{"compound": "In7Pt3", "space_group": "Im-3m", "system": "(111) slab, slab: large", "method": "BEEF-vdW, on RPBE's structures", "adsorption energy ΔE_H calculated with the BEEF-vdW functional [eV]": 0.15, "E_ads of CH3 (BEEF-vdW) [eV]": 0.95, "BEEF-vdW adsorption energy difference E_ads(H) − E_ads(CH3) [eV]": -0.80}
{"compound": "B2GeTa5", "space_group": "I4/mcm", "system": "(102) slab, slab: large", "method": "BEEF-vdW, on RPBE's structures", "adsorption energy ΔE_H calculated with the BEEF-vdW functional [eV]": -1.02}
{"compound": "Cu3O2", "space_group": "R-3m", "system": "(11-20) slab", "method": "BEEF-vdW, on RPBE's structures", "remark": "relaxed again to a c axis 8% longer than its try's", "adsorption energy ΔE_H calculated with the BEEF-vdW functional [eV]": -0.73}
{"compound": "alpha-SeTi2", "system": "(100) slab", "method": "BEEF-vdW, on RPBE's structures", "adsorption energy ΔE_H calculated with the BEEF-vdW functional [eV]": -1.22}
{"compound": "Ag3Sb", "space_group": "Pmmn", "system": "(001) slab", "method": "BEEF-vdW, on RPBE's structures", "adsorption energy ΔE_H calculated with the BEEF-vdW functional [eV]": 0.37, "E_ads of OOH (BEEF-vdW) [eV]": 3.69, "BEEF-vdW adsorption energy difference E_ads(H) − E_ads(OOH) [eV]": -3.32}
{"compound": "Fe8Co2Si", "space_group": "C2/m", "system": "(112) surface", "method": "BEEF-vdW, on RPBE's structures", "adsorption energy ΔE_H calculated with the BEEF-vdW functional [eV]": -0.49, "adsorption energy ΔE_Cl calculated with the BEEF-vdW functional [eV]": -1.63, "BEEF-vdW adsorption energy of H relative to that of Cl [eV]": 1.14}
{"compound": "Hf2LiRe", "space_group": "Fm-3m", "system": "(111) slab", "method": "BEEF-vdW, on RPBE's structures", "adsorption energy ΔE_H calculated with the BEEF-vdW functional [eV]": -0.78}
{"compound": "AgHf2Re", "space_group": "Fm-3m", "system": "(110) slab, slab: large", "method": "BEEF-vdW, on RPBE's structures", "adsorption energy ΔE_H calculated with the BEEF-vdW functional [eV]": -0.82, "E_ads of OH (BEEF-vdW) [eV]": -2.18, "BEEF-vdW adsorption energy difference E_ads(H) − E_ads(OH) [eV]": 1.36}